{"compound": "single Re atom on freestanding monolayer 1H-MoS2 with a V_Mo defect", "method": "HSE06+rVV10 on r2SCAN+rVV10 geometries", "remark": "the same calculation in r2SCAN+rVV10 missed its lab check; a second code binds it more weakly", "E_bind at the most favourable binding site, free-atom reference, positive when bound [eV]": 13.97}
{"compound": "surface reaction CH3NH_ads → CH3_ads + NH_ads over Ir(111)", "method": "optB88-vdW//rev-vdW-DF2", "remark": "not checked against measurements", "reaction energy for separately adsorbed reactants and products [eV]": -0.27}
{"compound": "Al0.25Ga0.75N(0001) surface with hydrogen adatoms", "system": "reaction H* + H* → H2(g) (recombinative desorption) at two neighbouring top atoms (Ga-H and Ga-H), three-quarters of the surface atoms H-terminated, A = 1.04 nm² per cell", "method": "RPBE//r2SCAN+rVV10", "remark": "r2SCAN+rVV10 missed its lab check on barriers; one random arrangement of the alloy", "activation energy E_a [eV]": 2.32, "reverse barrier from the adsorbed products [eV]": 0.31}
{"compound": "one Pd atom adsorbed on 4% biaxially tensile-strained free-standing monolayer h-BN with a single B vacancy", "method": "r2SCAN+rVV10", "remark": "this method missed its lab check", "E_bind at the most favourable binding site, free-atom reference, positive when bound [eV]": 6.06, "saddle-point energy for permeation relative to the free atom [eV]": -5.08, "energy relative to bulk Pd at its deepest site [eV]": -1.62, "relative energy of the pass-through transition state (zero: Pd atom in its bulk) [eV]": -0.64, "energy at the most stable site relative to an adatom on the pristine sheet [eV]": -4.55, "energy at the through-sheet saddle point with respect to an adatom on the defect-free sheet [eV]": -3.58}
{"compound": "isolated Cr⁰–Sr⁰ atom pair", "system": "energies in the center-of-mass system, collision at zero impact parameter, lowest state found", "method": "scalar-relativistic CCSD(T)", "remark": "not checked against measurements", "distance of closest approach at 1 eV [Å]": 2.340, "distance of closest approach at 3 eV [Å]": 2.036, "distance of closest approach at 30 eV [Å]": 1.323, "distance of closest approach at 100 eV [Å]": 1.041, "distance of closest approach at 300 eV [Å]": 0.807, "distance of closest approach at 1000 eV [Å]": 0.575}
{"compound": "unsupported 6-cation-layer HfO2 (101) slab cleaved from the tetragonal P42/nmc phase", "system": "clean (1×2) slab, indexed to a 3.6 Å × 3.6 Å × 5.2 Å cell", "method": "one-shot HSE06 on r2SCAN+rVV10 orbitals and geometries", "remark": "this method missed its lab check; it may have no barrier to the lower form; only metastable; the k-mesh can miss a band edge", "ionisation potential from the bulk valence band maximum averaged over the two faces [eV]": 8.29}
{"compound": "O-modified Cl:Si0.5Ge0.5(100)-(2×1) (13.1 O adsorbed per nm², initially one Cl per dimer atom)", "system": "reaction 1/2 O2(g) → O(surface), 1.23 nm^2 surface supercell", "method": "r2SCAN+rVV10", "remark": "this method missed its lab check on metals; a rebuilt layer, which a real surface needn't reach; one random arrangement of the alloy", "mean energy of reaction for building up this coverage from zero [eV]": -3.86, "mean reaction energy between 6.5 nm⁻² and this coverage [eV]": -3.82}
{"compound": "low quartz (silica)", "system": "B(Si)-H(i), spin state with total moment 1 μB for defect charge +1 and 0 μB for defect charge 0", "method": "HSE06 + one-dimensional multiphonon theory", "remark": "one vibration describes it poorly; from an extrapolated curve; near or past the s-wave limit, so it only shows fast capture; such values missed their lab check badly, and real capture can be far faster", "direct multiphonon hole capture cross-section at room temperature, charge state 0 [cm²]": 2e-19, "direct multiphonon hole capture cross-section at 150 K, charge state 0 [cm²]": 6.9e-23, "direct multiphonon hole capture cross-section at 450 K, charge state 0 [cm²]": 4e-18, "C_p (300 K, direct multiphonon capture, defect charge q = 0 before capture) [cm³/s]": 1.1e-12, "thermal activation energy of σ_p near 300 K, hole capture by the defect in charge state 0 [eV]": 0.22}